* ZrSnSSe3 (P3m1), -1.2% biaxial strain in the (0001) plane: r2SCAN+D3(BJ) effective mass of electrons 0.43 m₀
* ZrTiGe4O12 (C2): DFT (PBE) (remark: doubtful) effective mass of electrons 1.72 m₀
* MgLaYO4 (I4mm), at 6 GPa: MS2 effective mass of electrons 0.52 m₀
* trigonal Ga5AlAs6 (P3m1), +1.2% (0001) biaxial strain: DFT (PBEsol) effective mass of electrons 0.03 m₀
* rhombohedral MgCd2Zn2S5 (R3m), P = 6 GPa: DFT (PBE) effective mass of electrons 0.19 m₀
* Ga5AlP6 (Cm), +2% biaxial strain in the (001) plane, other dimensions held: DFT (PBE) effective mass of electrons 0.16 m₀
* Bi2Te2Se, freestanding sheet, both in-plane lattice constants changed by +2%: DFT (PBE) effective mass of electrons 0.09 m₀
* rhombohedral Sc2InAlO6 (R3): DFT (PBEsol) effective mass of electrons 0.50 m₀
* BaMgTe2O7 (Ama2), -1.5% uniaxial strain along [100]: DFT (r2SCAN) effective mass of electrons 1.01 m₀
* orthorhombic SrSnO3 (Imma): DFT (PBE) effective mass of electrons 0.35 m₀
* rhombohedral Cd2Zn3S4Se (R3m), P = 1 GPa: WC effective mass of electrons 0.14 m₀
* trigonal Ba2SrSn3O9 (P-3m1): DFT (PBE) effective mass of electrons 0.14 m₀
* monoclinic Zn4S3Te (Cm), -1% (001) biaxial strain: DFT (PBEsol) effective mass of electrons 0.16 m₀
* hexagonal KS (P-62m): DFT (PBE) effective mass of electrons 0.52 m₀
* trigonal In8Se7S (P3m1), under +2.25% shear between [11-20] and [0001]: PBE+D3(BJ) effective mass of electrons 0.07 m₀
* monoclinic PbGe3Se4 (Cm): DFT (r2SCAN) effective mass of electrons 0.16 m₀